compound  space group  system  method  remark  result
CaSrHfTiO6  Pmm2  -  SevenNet-l3i5 (machine-learned potential)  -  cell volume per atom 13.3 Å^3/atom
ScSbSTe₂  -  atomically thin sheet  HSEsol  doubtful  E_vac − E_VBM 5.90 eV
HfMoTi₂O₈  C2/m, #12  -  MACE-MPA-0 (machine-learned potential)  -  cell volume per atom 11.6 Å^3/atom
ordered Ga₀.₅Al₀.₅Sb  R3m, #160  (0001) in-plane biaxial strain of +2%  PET-MAD-S 1.6 (machine-learned potential)  -  cell volume per atom 30.1 Å^3/atom